Simulation summary

Crystal & System & Method & Remark & Result \\
\hline
vacuum-separated ZrO2 (001) slab containing 6 cation planes and constructed from the non-centrosymmetric orthorhombic structure (space group Pca2_1) & polar c axis, 1×2 cell, 2 OH⁻ on the P+ face and 2 H⁺ on the P− face, 2 Sc_Zr + 1 V_O per 53 Å² cell, Sc in the outermost cation layer of the P+ face & r²SCAN on r²SCAN+rVV10 geometries & not checked against measurements; includes a lasting rearrangement of the host; sensitive to the arrangement of H & change on doping in the vacuum-level step (polarization's positive face minus polarization's negative face) 0.14 eV \\
a free-standing (100) film of 6 cation layers cut from polar orthorhombic (Pca21) Hf0.5Zr0.5O2 & polar axis c, Hf and Zr in alternate planes, 1×2 cell, bare, doped with 2 Sc for Hf and 1 O vacancy per 51 Å² cell, dopants in the middle layers & LDA on r²SCAN+rVV10 geometries & not checked against measurements; the doped film is only metastable; includes a rearrangement of a face; its sign can depend on which middle layer the dopants took & change on doping in the vacuum-level step (face with the higher vacuum level before doping minus face with the lower vacuum level before doping) -0.21 eV \\
a free-standing (0001) film of 7 cation layers cut from wurtzite (P63mc) ZnO & 2×2 cell, with 2 × (OH⁻ added on the positive face and H⁺ added on the negative face), doped with 2 N for O and 1 O vacancy per 36 Å² cell, dopants in the middle layers & r²SCAN+rVV10 & not checked against measurements; unsure, as the film's gap is nearly or fully closed in r2SCAN+rVV10; sensitive to the arrangement of H; its sign can depend on which middle layer the dopants took & change on doping in the vacuum-level step (polarization's positive face minus polarization's negative face) 0.07 eV \\
vacuum-separated HfO2 (111) slab containing 6 cation planes and constructed from the non-centrosymmetric orthorhombic structure (space group Pca2_1) & polar axis c, 1 OH⁻ on the positive face and 1 H⁺ on the negative face, with 2 Al for Hf and 1 O vacancy per 45 Å² cell, dopants in the outermost cation layer at the negative face & r²SCAN+rVV10 & not checked against measurements; includes a lasting rearrangement of the host; sensitive to the arrangement of H & change on doping in the vacuum-level step (polarization's positive face minus polarization's negative face) -0.94 eV \\
m-HfO2 (-111) slab in vacuum (P21/c, 6 cation layers) & clean surfaces, 1 Be substituting for Hf and 1 O vacancy per 44 Å² cell, dopants in the subsurface (second) cation layer & r²SCAN on r²SCAN+rVV10 geometries & not checked against measurements; includes a move of the O vacancy to the surface & change on doping in the vacuum-level step (face near the dopants minus far face) -0.33 eV \\
a free-standing (001) film of 6 cation layers cut from polar orthorhombic (Pca21) ZrO2 & polar axis c, 1×2 cell, with 2 × (OH⁻ added on the positive face and H⁺ added on the negative face), doped with 1 Be for Zr and 1 O vacancy per 53 Å² cell, dopants in the outermost cation layer at the polarization's negative face & r²SCAN on r²SCAN+rVV10 geometries & not checked against measurements; sensitive to the arrangement of H & change on doping in the vacuum-level step (polarization's positive face minus polarization's negative face) -0.33 eV \\
a free-standing (101) film of 6 cation layers cut from tetragonal (P42/nmc) Hf0.5Zr0.5O2 & indexed on a 3.6 × 3.6 × 5.2 Å cell, Hf and Zr in alternate planes, with 2 H2O taken up on each face, doped with 1 Si for Hf per 45 Å² cell, dopants in the second cation layer at the face with the higher vacuum level before doping & r²SCAN on r²SCAN+rVV10 geometries & not checked against measurements; sensitive to the arrangement of H & change on doping in the vacuum-level step (face with the higher vacuum level before doping minus face with the lower vacuum level before doping) -0.02 eV \\
vacuum-separated Hf0.5Zr0.5O2 (100) slab containing 6 cation planes and constructed from the non-centrosymmetric orthorhombic structure (space group Pca2_1) & polar direction c, Hf and Zr on alternate planes, 1×2 cell, adsorbate-free, 2 Dy on the Hf sublattice with 1 O vacancy per 51 Å² cell, dopants in the innermost layers & PBEsol on r²SCAN+rVV10 geometries & not checked against measurements; the doped film is only metastable; includes a rearrangement of a face; its sign can depend on which middle layer the dopants took & change on doping in the vacuum-level step (face with the higher vacuum level before doping minus face with the lower vacuum level before doping) -0.38 eV \\
a free-standing (001) film of 6 cation layers cut from polar orthorhombic (Pca21) HfO2 & polar axis c, 1×2 cell, with 2 × (OH⁻ added on the positive face and H⁺ added on the negative face), doped with 1 N for O and 1 F for O per 52 Å² cell, dopants in the outermost cation layer at the polarization's positive face & PBEsol on r²SCAN+rVV10 geometries & not checked against measurements; includes a lasting rearrangement of the host; sensitive to the arrangement of H & change on doping in the vacuum-level step (polarization's positive face minus polarization's negative face) -0.55 eV \\
vacuum-separated Hf0.5Zr0.5O2 (111) slab containing 6 cation planes and constructed from the non-centrosymmetric orthorhombic structure (space group Pca2_1) & polar axis c, Hf and Zr in alternate planes, with 1 × (OH⁻ added on the positive face and H⁺ added on the negative face), doped with 2 Gd for Hf and 1 O vacancy per 45 Å² cell, dopants in the middle layers & LDA on r²SCAN+rVV10 geometries & not checked against measurements; the doped film is only metastable; sensitive to the arrangement of H; its sign can depend on which middle layer the dopants took & change on doping in the vacuum-level step (polarization's positive face minus polarization's negative face) 0.36 eV \\
vacuum-separated HfO2 (010) slab containing 6 cation planes and constructed from the non-centrosymmetric orthorhombic structure (space group Pca2_1) & polar axis c, 2×1 cell, bare, 2 Y for Hf and 1 O vacancy per 53 Å² cell, dopants in the middle layers & r²SCAN on r²SCAN+rVV10 geometries & not checked against measurements; includes the doped film's leaving its phase; its sign can depend on which middle layer the dopants took & change on doping in the vacuum-level step (face with the higher vacuum level before doping minus face with the lower vacuum level before doping) -0.38 eV \\
a free-standing (101) film of 6 cation layers cut from tetragonal (P42/nmc) Hf0.5Zr0.5O2 & indexed on a 3.6 × 3.6 × 5.2 Å cell, Hf and Zr in alternate planes, with 2 H2O taken up on each face, doped with 1 Ti for Hf per 45 Å² cell, dopants in the second cation layer at the face with the higher vacuum level before doping & LDA on r²SCAN+rVV10 geometries & not checked against measurements; sensitive to the arrangement of H & change on doping in the vacuum-level step (face with the higher vacuum level before doping minus face with the lower vacuum level before doping) -0.02 eV \\
vacuum-separated HfO2 (111) slab containing 6 cation planes and constructed from the non-centrosymmetric orthorhombic structure (space group Pca2_1) & P ∥ c, 1 × (OH⁻ at +P, H⁺ at −P), 2 Gd_Hf + 1 V_O per 45 Å² cell, dopants in the +P surface cation layer & r²SCAN+rVV10 & not checked against measurements; includes a lasting rearrangement of the host; sensitive to the arrangement of H & change on doping in the vacuum-level step (polarization's positive face minus polarization's negative face) -0.91 eV \\
freestanding ZrO2 membrane with (101) faces and 6 cation layers, derived from the tetragonal P42/nmc polymorph & indexed on a 3.6 × 3.6 × 5.2 Å cell, with 2 H2O taken up on each face, doped with 1 Sr for Zr and 1 O vacancy per 45 Å² cell, dopants in the second cation layer & PBEsol on r²SCAN+rVV10 geometries & not checked against measurements; includes a lasting rearrangement of the host; sensitive to the arrangement of H & change on doping in the vacuum-level step (face near the dopants minus far face) -0.72 eV \\
vacuum-separated ZrO2 (001) slab containing 6 cation planes and constructed from the non-centrosymmetric orthorhombic structure (space group Pca2_1) & polar axis along c, 1×2 supercell (53 Å²) with 2 OH⁻ adsorbed on the positive surface and 2 H⁺ on the negative, 1 Ce substituting for Zr in the positive surface's outermost cation layer & PBEsol on r²SCAN+rVV10 geometries & not checked against measurements; sensitive to the arrangement of H & change on doping in the vacuum-level step (polarization's positive face minus polarization's negative face) 0.01 eV \\
vacuum-separated HfO2 (001) slab containing 6 cation planes and constructed from the non-centrosymmetric orthorhombic structure (space group Pca2_1) & c polar, 52 Å² 1×2 cell, 2 × (OH⁻ on the P+ surface, H⁺ on the P− surface), 1 Ca replacing Hf in the outermost cation layer at P−, 1 oxygen vacancy per cell & r²SCAN+rVV10 & not checked against measurements; sensitive to the arrangement of H & change on doping in the vacuum-level step (polarization's positive face minus polarization's negative face) -0.95 eV \\